First-principles data

[GGA-PBEsol] rock salt AlN with Sc on 16.7% of the cation sites, stress-free, one quasi-random Al40Sc8N48 cell (remark: the same calculation in r2SCAN+rVV10 missed its lab check): energy relative to the wurtzite-type (B4) structure = 134.8 meV per formula unit
[r2SCAN+rVV10] B1-phase ZnO with Mg occupying 25% of cation sites, no applied stress, one SQS realization with cell contents Zn₃₆Mg₁₂O₄₈ (remark: this method missed its lab check): energy relative to the wurtzite-type (B4) structure = 50.1 meV per formula unit
[HSE06 on r2SCAN+rVV10 geometries] cubic zinc-blende GaN with 41.7% of the cations substituted by Y, no applied stress, one SQS realization with cell contents Ga₂₈Y₂₀N₄₈ (remark: not checked against measurements): energy relative to the wurtzite-type (B4) structure = 87.5 meV per formula unit
[LDA] B1-phase AlN with Er occupying 41.7% of cation sites, no applied stress, one SQS realization with cell contents Al₂₈Er₂₀N₄₈ (remark: the same calculation in r2SCAN+rVV10 missed its lab check): energy relative to the wurtzite-type (B4) structure = 156.9 meV per formula unit
[r²SCAN] cubic zinc-blende AlN with 4.17% of the cations substituted by Y, no applied stress, one SQS realization with cell contents Al₄₆Y₂N₄₈ (remark: not checked against measurements): energy relative to the wurtzite-type (B4) structure = 56.2 meV per formula unit
[r²SCAN] rock salt AlN with Lu on 16.7% of the cation sites, stress-free, one quasi-random Al40Lu8N48 cell (remark: the same calculation in r2SCAN+rVV10 missed its lab check): energy relative to the wurtzite-type (B4) structure = 358.8 meV per formula unit
[HSE06 on r2SCAN+rVV10 geometries] layered hexagonal phase of Al₀.₆₇Sc₀.₃₃N with a lanthanum cation fraction of 2.08%, constrained to stay flat, no applied stress, one SQS realization with cell contents Al₃₁Sc₁₆LaN₄₈ (remark: not checked against measurements): energy relative to the wurtzite-type (B4) structure = 98.4 meV per formula unit
[r2SCAN+rVV10] (Zn, Hf)-codoped AlN in the rocksalt structure (25% and 25% of cation sites, respectively), no applied stress, one SQS realization with cell contents Al₂₄Zn₁₂Hf₁₂N₄₈ (remark: this method missed its lab check): energy relative to the wurtzite-type (B4) structure = 185.6 meV per formula unit
[LDA] layered hexagonal (held flat) Al0.83Sc0.17N with In on 16.7% of the cation sites, stress-free, one quasi-random Al32Sc8In8N48 cell (remark: not checked against measurements): energy relative to the wurtzite-type (B4) structure = 181.2 meV per formula unit
[LDA] cubic zinc-blende ZnO with 41.7% of the cations substituted by Mg, no applied stress, one SQS realization with cell contents Zn₂₈Mg₂₀O₄₈ (remark: not checked against measurements): energy relative to the wurtzite-type (B4) structure = 27.0 meV per formula unit
[r2SCAN+rVV10] Al₀.₈₃Sc₀.₁₇N in the layered hexagonal phase constrained flat, with anion-site O at 12.5% and compensating cation vacancies at 4.17% of cation sites, no applied stress, one SQS realization with cell contents Al₃₈Sc₈N₄₂O₆ (remark: not checked against measurements): energy relative to the wurtzite-type (B4) structure = 125.3 meV per formula unit
[LDA] rock salt AlN with Sc on 4.17% of the cation sites, stress-free, one quasi-random Al46Sc2N48 cell (remark: the same calculation in r2SCAN+rVV10 missed its lab check): energy relative to the wurtzite-type (B4) structure = 170.3 meV per formula unit
[HSE06 on r2SCAN+rVV10 geometries] (Ca, Ta)-codoped GaN in the rocksalt structure (25% and 12.5% of cation sites, respectively), no applied stress, one SQS realization with cell contents Ga₃₀Ca₁₂Ta₆N₄₈ (remark: the same calculation in r2SCAN+rVV10 missed its lab check): energy relative to the wurtzite-type (B4) structure = 315.2 meV per formula unit
[GGA-PBEsol] B1-phase GaN with Sc occupying 4.17% of cation sites, no applied stress, one SQS realization with cell contents Ga₄₆Sc₂N₄₈ (remark: the same calculation in r2SCAN+rVV10 missed its lab check): energy relative to the wurtzite-type (B4) structure = 781.7 meV per formula unit
[r2SCAN+rVV10] cubic zinc-blende Al₀.₆₇Sc₀.₃₃N with 12.5% of the cations substituted by Y, no applied stress, one SQS realization with cell contents Al₂₆Sc₁₆Y₆N₄₈ (remark: not checked against measurements): energy relative to the wurtzite-type (B4) structure = 149.5 meV per formula unit
[LDA] Sc:GaN (layered hexagonal, held planar, 50 cat.% Sc, full dopant columns along [0001]), unstrained Ga₂₄Sc₂₄N₄₈ supercell (remark: not checked against measurements): energy relative to the wurtzite-type (B4) structure = 62.3 meV per formula unit
[LDA] B1-phase AlN with B occupying 16.7% of cation sites, no applied stress, one SQS realization with cell contents Al₄₀B₈N₄₈ (remark: the same calculation in r2SCAN+rVV10 missed its lab check): energy relative to the wurtzite-type (B4) structure = 337.8 meV per formula unit
[r2SCAN+rVV10] (Ca, Ti) co-doped layered hexagonal GaN with 16.7% Ca and 16.7% Ti on the cation sites, layers held flat, no applied stress, one SQS realization with cell contents Ga₃₂Ca₈Ti₈N₄₈ (remark: not checked against measurements): energy relative to the wurtzite-type (B4) structure = 270.2 meV per formula unit
[GGA-PBEsol] zinc blende Al0.83Sc0.17N with In on 2.08% of the cation sites, stress-free, one quasi-random Al39Sc8InN48 cell (remark: not checked against measurements): energy relative to the wurtzite-type (B4) structure = 65.3 meV per formula unit
[HSE06 on r2SCAN+rVV10 geometries] cubic zinc-blende AlN with 33.3% of the cations substituted by Lu, no applied stress, one SQS realization with cell contents Al₃₂Lu₁₆N₄₈ (remark: not checked against measurements): energy relative to the wurtzite-type (B4) structure = 102.5 meV per formula unit
[r2SCAN+rVV10] titanium-doped zinc blende Zn₀.₆₇Mg₀.₃₃O, 2.08% of cation sites, with vacancy compensation on 2.08% of cation sites, no applied stress, one SQS realization with cell contents Zn₃₀Mg₁₆TiO₄₈ (remark: not checked against measurements): energy relative to the wurtzite-type (B4) structure = 33.3 meV per formula unit
[r²SCAN] halite-structured Al₀.₆₇Sc₀.₃₃N with a cation-site Ca occupancy of 2.08% and an anion-site O occupancy of 2.08%, no applied stress, one SQS realization with cell contents Al₃₁Sc₁₆CaN₄₇O (remark: the same calculation in r2SCAN+rVV10 missed its lab check): energy relative to the wurtzite-type (B4) structure = 157.7 meV per formula unit
[LDA] halite-structured AlN with a cation-site Mg occupancy of 2.08% and an anion-site O occupancy of 2.08%, no applied stress, one SQS realization with cell contents Al₄₇MgN₄₇O (remark: the same calculation in r2SCAN+rVV10 missed its lab check): energy relative to the wurtzite-type (B4) structure = 183.8 meV per formula unit
[r2SCAN+rVV10] layered hexagonal phase of AlN with a lutetium cation fraction of 4.17%, constrained to stay flat, no applied stress, one SQS realization with cell contents Al₄₆Lu₂N₄₈ (remark: not checked against measurements): energy relative to the wurtzite-type (B4) structure = 212.1 meV per formula unit